With LDA, we obtain for Sn2Ge3C (Imm2) a minimum optical phonon frequency ω_min at the Γ point (imaginary modes negative) of 47.93 cm^-1.